{"compound": "HgZn4S4Se", "space_group": "#44", "system": "(100)-oriented surface, 7.8 Å slab", "method": "PBEsol+D3(BJ)", "remark": "doubtful: it includes the strain energy of another functional's geometry", "specific surface energy [J/m^2]": 0.8}
{"compound": "SrRuIrGa2", "space_group": "#119", "system": "(100)-oriented surface, 8.5 Å slab", "method": "r2SCAN+SOC", "remark": "doubtful: it includes the strain energy of another functional's geometry", "specific surface energy [J/m^2]": 1.5}
{"compound": "GaAlB2P4", "space_group": "Cm", "system": "(010) surface, 5.2 Å film", "method": "PET-OMat-S (machine-learned potential)", "specific surface energy [J/m^2]": 0.9}
{"compound": "HfMn2", "space_group": "#194", "system": "(10-10)-oriented surface, 12.6 Å slab", "method": "PBEsol", "specific surface energy [J/m^2]": 2.9}
{"compound": "BaIr", "space_group": "#166", "system": "(11-20)-oriented surface, 6.5 Å slab", "method": "PET-OMat-S (machine-learned potential)", "specific surface energy [J/m^2]": 0.6}
{"compound": "Co3B", "space_group": "#62", "system": "(100)-oriented surface, 7.6 Å slab", "method": "MACE-MPA-0 (machine-learned potential)", "specific surface energy [J/m^2]": 2.8}
{"compound": "Ag3CuAl2", "space_group": "#99", "system": "(110)-oriented surface, 8.6 Å slab", "method": "PBEsol", "specific surface energy [J/m^2]": 1.1}
{"compound": "CaNi2In2", "space_group": "C2/m", "system": "(010) surface, 11.9 Å film", "method": "HSE12s", "remark": "doubtful: it includes the strain energy of another functional's geometry", "specific surface energy [J/m^2]": 1.0}